First-principles data

rhombohedral Cu2BrI (R3m, rhombohedral) by DFT (PBEsol) → mean electron effective mass 0.14 m_e
brunogeierite (GeFe2O4) by r2SCAN meta-GGA → net magnetic moment 1.14 μB/atom